Formula  Space group  Case  Method  Relative weight of four-phonon processes in the scattering of heat-conducting phonons at 300 K after changing the mass of one atomic species (r2SCAN Boltzmann transport) [%]  κ-weighted median phonon MFP at 300 K with mass substitution on one element (Boltzmann transport, r2SCAN meta-GGA) [nm]  κL along a at 300 K (BTE, r2SCAN, one element's mass modified) [W m⁻¹ K⁻¹]  Phonon thermal conductivity along the b axis at T = 300 K from r²SCAN Boltzmann transport calculations with the mass of one atomic species modified [W m⁻¹ K⁻¹]  c-axis lattice thermal conductivity at 300 K from the Boltzmann transport equation in r2SCAN with the atomic mass of one element altered [W m⁻¹ K⁻¹]
MgZn2Te3  Cc  temperature: 300, mass of: Mg, mass: 65.4  Boltzmann equation in r2SCAN, with Mg's mass set to 65.4  17.4  271.1  11.17  10.38  10.95
Mg2CdSe3  Cc  temperature: 300, mass of: Cd, mass: 65.4  Boltzmann equation in r2SCAN, with Cd's mass set to 65.4  15.9  132.7  8.78  8.04  8.52
Zn3SeS2  Cc  temperature: 300, mass of: S, mass: 79.0  Boltzmann equation in r2SCAN, with S's mass set to 79  15.1  119.1  19.72  18.00  19.44